Experiment gives unstrained Si3N4 (γ, spinel, Fd-3m) a band gap of 5.05 eV. γ-silicon nitride (space group Fd-3m) (+0.8% [001] uniaxial strain) was studied in HSE, where its calculated band gap equals 4.70 eV.